[HSE06] famatinite-type Cu3AsSe4, sodium-on-copper substitution (Na(Cu)) (site 2 of 2), site fraction 1/15: electronic DOS in a window of about ±0.4 eV centered on the Fermi energy = 0.040 states/eV per atom
[WC] lanthanum palladium silver germanide (La2PdAgGe2) (P-6m2, #187): electronic DOS in a window of about ±0.2 eV centered on the Fermi energy = 0.679 states/eV per atom
[r2SCAN] W-Zn-Al compound WZnAl2 (I-4m2, #119), tantalum-on-tungsten substitution (Ta(W)), site fraction 1/9: electronic DOS in a window of about ±0.4 eV centered on the Fermi energy = 0.203 states/eV per atom
[HSE06] barium indium lead phosphide (Ba2InPbP) (P21/m, #11), (010) face, slab thickness = 9.5 Å: calculated electronic band gap = 0.3 eV
[PBEsol] Sr4CuNi3Ge2Si2 (Fmm2, #42): heat of formation = -0.5 eV per atom
[MGGAC] Ga3N2P (Cm, #8): calculated widest DOS gap near the Fermi level E_F = 0.967 eV, calculated energy of the lowest unoccupied state relative to the highest occupied state = 0.967 eV
[BLYP] vanadium cobalt silicide (VCoSi) (Pnma, #62), (001) face, slab thickness = 13.5 Å (remark: doubtful: it includes the strain energy of another functional's geometry): E_surf = 2.4 J m-2
[HSEsol] Ni-In-Sn compound Ni2InSn (Pmm2, #25): electronic DOS in a window of about ±0.4 eV centered on the Fermi energy = 0.353 states/eV per atom
[PBEsol] Ti-Mo-Au compound Ti2MoAu (P4/mmm, #123), neutral molybdenum on the titanium site (Mo(Ti)), 32-atom supercell, referenced to the pure elements: formation energy E_f = 1.0 eV
[vdW-DF3-opt1] scandium palladium silicide (ScPdSi), (11-20)-oriented slab, approximately 11 Å thick, indexed in the ordered unit cell, with Au on the outermost Pd sites: electronic DOS in a window of about ±0.2 eV centered on the Fermi energy = 0.647 states/eV per atom
[PET-OMAD-S (machine-learned potential)] ordered W0.5Mo0.5Ge (P-6m2, #187): VRH shear modulus G = 103.0 GPa, Young's modulus E in the Hill approximation = 263.1 GPa, stiffness matrix element C11 = 260.3 GPa, stiffness matrix element C12 = 118.0 GPa, stiffness matrix element C13 = 180.4 GPa, stiffness matrix element C33 = 361.3 GPa
[r2SCAN+rVV10] niobium oxide (NbO), (110)-oriented slab, roughly 10 Å in thickness, outermost Nb sites occupied by Ta: work function φ = 3.5 eV
[PBEsol] Ba2SiSe5 (Cm, #8): V/N = 30 Å^3/atom
[r2SCAN] Zr5C4O (C2/m, #12): lattice parameter a = 5.759 angstrom, length of lattice vector b = 3.324 angstrom, c = 13.66 angstrom
[PBEsol] V-Ru-Fe compound V3Ru2Fe2 (R-3m, #166), (0001) face, slab thickness = 5.9 Å (remark: doubtful): work function φ = 4.3 eV
[PET-OMat-S+D3(BJ) (machine-learned potential)] Cs2NaLi2Br5 (C2/m): V/N = 32 Å^3/atom
[r2SCAN] Rb2RuCl4Br2 (I4/mmm, #139), (100) face, slab thickness = 14.2 Å (remark: doubtful: the run may have ended in a false, metastable or unconverged electronic or spin state): ionization potential (IP) = 6.1 eV
[r2SCAN+SOC] Pd-Au-Sn compound PdAu6Sn (P-6m2, #187), neutral gold monovacancy (V(Au)) (site 2 of 2), 24-atom supercell, referenced to the pure elements (remark: doubtful: it includes the strain energy of another functional's geometry): formation energy E_f = 0.4 eV
[r2SCAN] strontium ruthenium phosphide (SrRuP) (P4/nmm, #129), neutral strontium monovacancy (V(Sr)), 24-atom supercell, referenced to the pure elements: formation energy E_f = 2.3 eV
[HSE06] InBr2 (Pnna), Pb substituting for In (4-fold site), 1 in 16 (remark: doubtful: it includes the strain energy of another functional's geometry): energy of substitution = 1.8 eV
[r2SCAN] scandium gallium oxide (Sc3GaO) (P63/mmc, #194), (10-10) face, slab thickness = 15.8 Å: E_surf = 1.3 J m-2
[vdW-DF3-opt2] V-Zn compound V7Zn (R-3m, #166), neutral vanadium monovacancy (v(V)) (next to 13 V and 1 Zn), 32-atom simulation cell, Zn-rich chemical potentials (remark: doubtful: it includes the strain energy of another functional's geometry): formation energy E_f = 2.9 eV
[AM05] Ga6P3As2Sb (Pm, #6), neutral arsenic monovacancy (V(As)) (site 2 of 2), 24-atom supercell, referenced to the pure elements (remark: doubtful: it includes the strain energy of another functional's geometry): formation energy E_f = 3.0 eV
[r2SCAN] Co-Cu-Al compound Co3CuAl4 (P2/m, #10), nickel-on-copper substitution (Ni(Cu)), site fraction 1/4: lattice parameter a = 4.052 angstrom, length of lattice vector b = 2.799 angstrom, c = 8.419 angstrom, average distance from the impurity site to the 12 nearest atoms = 2.585 angstrom, relative change in mean atomic volume = -0.387 %
[r2SCAN] Zr-Ir compound Zr5Ir3 (P63/mcm, #193), nickel-on-iridium substitution (Ni(Ir)), site fraction 1/12: electronic DOS in a window of about ±0.4 eV centered on the Fermi energy = 0.844 states/eV per atom
[HSE06] Mn3ZnF8 (C222), neutral F vacancy (site 3 of 3), 36-atom cell (remark: not the ground state): avg. 1NN radial relaxation around the defect (+ outward, − inward) = -0.093 angstrom, largest host-atom relaxation distance = 0.251 angstrom
[PBEsol] Y-Ti-Co compound YTi2Co3 (P4/mmm, #123), (110) face, slab thickness = 6.3 Å: work function φ = 3.8 eV
[HSE06] potassium sodium indium iodide (K2NaInI4) (P2/m, #10): lattice parameter a = 8.520 angstrom, length of lattice vector b = 4.926 angstrom, c = 8.591 angstrom, β (conventional cell) = 109.3 deg
[sX-LDA] RaMnTeO6 (P312, #149), neutral xenon at an interstitial site (Xe(i)), 27 atoms per supercell: calculated widest DOS gap near the Fermi level E_F = 1.040 eV, calculated energy of the lowest unoccupied state relative to the highest occupied state = 1.040 eV, net μ_spin per cell = 9 μB, highest spin magnetic moment among all atomic sites = 3.670 μB
[r2SCAN] vanadium tantalum oxide (VTaO4) (P21/c, #14), (010) face, slab thickness = 7.0 Å: CBM depth below vacuum = 5.1 eV
[PBEsol+D3] Sr-Cu-Al compound SrCu2Al3 (Cmcm, #63), tin-on-aluminum substitution (Sn(Al)) (7-fold site), site fraction 1/12: electronic DOS in a window of about ±0.4 eV centered on the Fermi energy = 0.236 states/eV per atom
[TM] tantalum selenide (TaSe2) (Cmce, #64) (remark: doubtful: it includes the strain energy of another functional's geometry): heat of formation = -0.8 eV per atom